Task: estimate the GGA-PBE result for Pb3SSeTe(11-20) surface (P3m1, #156) (4.4 Å thin film).
Answer: average nearest-neighbor distance ⟨d_NN⟩ 2.826 Å, film thickness (nucleus to nucleus) 2.470 Å and shortest interatomic distance d_min 2.726 Å

Q: What does LDA give for GaAlO3(0001) surface (R-3, #148) (13.4 Å thin film) (remark: doubtful: it includes the strain energy of another functional's geometry)?
A: The specific surface energy is 1.2 J/m².